Computed values

r2SCAN+rVV10 gives the reaction CH3* + H* → CH4(g) (recombinative desorption) at two neighbouring top atoms (C-CH3 and C-H) on otherwise H-terminated C(111) diamond surface (computational cell spanning 0.88 nm^2) (remark: its k-points omit Γ, so the gap may be too wide) a lowest unoccupied level of the slab (after the step, with any gaseous product gone, relative to vacuum) of -1.90 eV.

r2SCAN+rVV10 predicts that the reaction F* + H* → HF(g) (recombinative desorption) at facing atoms of two dimer rows (Si-F and Si-H) on otherwise H-terminated Si(001)-(2×1) (computational cell spanning 2.36 nm^2) (remark: its k-points omit Γ, so the gap may be too wide) has a lowest unoccupied level of the slab (after the step, with any gaseous product gone, relative to vacuum) of -3.90 eV.

HSE06-D3(BJ)//r2SCAN+rVV10 predicts that the reaction Cl* + H* → HCl(g) (recombinative desorption) at two bonded surface atoms (Ga-Cl and P-H) on otherwise clean GaP(110) (1.25 nm² cell) (remark: its k-points omit Γ, so the gap may be too wide) has a lowest unoccupied level of the slab (after the step, with any gaseous product gone, relative to vacuum) of -3.69 eV.

HSE06-D3(BJ)//r2SCAN+rVV10 predicts that the reaction Zn-O-H* + Zr(NMe2)4 → Zn-O-Zr(NMe2)3* + HNMe2 (next cycle's ligand exchange; following O-H* + ZnMe2 → O-ZnMe* + CH4 and then O-ZnMe* + H2O → O-Zn(OH)* + CH4; the grafted Zn is bonded to one O and one OH of the surface) on α-cristobalite SiO2(101) with 4.9 single silanols per nm² (1.63 nm² cell) has a lowest unoccupied level of the slab (after the step, with any gaseous product gone, relative to vacuum) of -0.86 eV.

HSE06-D3(BJ)//r2SCAN+rVV10 gives the reaction O-H* + SiMe2(OMe)2 → O-SiMe2(OMe)* + MeOH (first ligand exchange) on hydroxylated α-phase Al₂O₃(0001) at 15.3 bridging OH per nm² (computational cell spanning 1.37 nm^2) a lowest unoccupied level of the slab (after the step, with any gaseous product gone, relative to vacuum) of -0.64 eV.

HSE06-D3(BJ)//r2SCAN+rVV10 predicts that the reaction B-N-H* + AlMe3 → B-N-AlMe2* + CH4 (next cycle's ligand exchange; following N-H* + BCl3 → N-BCl2* + HCl and then N-BCl2* + NH3 → N-BCl(NH2)* + HCl and then N-BCl(NH2)* + NH3 → N-B(NH2)2* + HCl; the grafted B is bonded to one NH of the surface) on β-Si3N4(0001) with 6.0 NH2 and 6.0 NH per nm² (1.50 nm² cell) has a lowest unoccupied level of the slab (after the step, with any gaseous product gone, relative to vacuum) of -0.98 eV.

r2SCAN+rVV10 gives the reaction NH3(g) + C2H5* → NH2* + C2H6(g) (exchange with a surface group; the molecule's H atom bonds to the surface group's C atom, and the rest of the molecule stays on the surface) at a surface Al atom on otherwise clean AlN(11-20) (a neighbouring N bears H, 1.07 nm² cell) (remark: its k-points omit Γ, so the gap may be too wide) a lowest unoccupied level of the slab (after the step, with any gaseous product gone, relative to vacuum) of -2.07 eV.

HSE06-D3(BJ)//r2SCAN+rVV10 predicts that the etch step (*Ge)2(*GeBr)GeBr + HF(g) → (*Ge)2(*GeBr)GeF + HBr(g) (HF replacing Br) on Ge(100)-(2×1), with one Br on each dimer atom (1.28 nm² cell) (remark: its k-points omit Γ, so the gap may be too wide) has a lowest unoccupied level of the slab (after the step, with any gaseous product gone, relative to vacuum) of -4.75 eV.

HSE06-D3(BJ)//r2SCAN+rVV10 gives the reaction O-H* + Sn(OMe)4 → O-Sn(OMe)3* + MeOH (first ligand exchange) on non-crystalline InGaZnO₄ bearing 6.9 surface OH groups per nm² (computational cell spanning 1.16 nm^2) (remark: one patch of a glass that a learned potential made) a lowest unoccupied level of the slab (after the step, with any gaseous product gone, relative to vacuum) of -3.50 eV.

HSE06-D3(BJ)//r2SCAN+rVV10 gives the etch step (*GeH)(*Si)2Si(OH) + HBr(g) → (*GeH)(*Si)2SiBr + H2O(g) (HBr replacing OH) on Si0.5Ge0.5(100), with OH on each dimer's Si and H on its Ge, on alternate sides of the row (at the Si that starts bonded to O at 1.66, Si at 2.35, Si at 2.36 and Ge at 2.47 Å, whose 1.66 Å bond breaks, 1.22 nm² cell) (remark: its k-points omit Γ, so the gap may be too wide; one random arrangement of the alloy) a lowest unoccupied level of the slab (after the step, with any gaseous product gone, relative to vacuum) of -3.30 eV.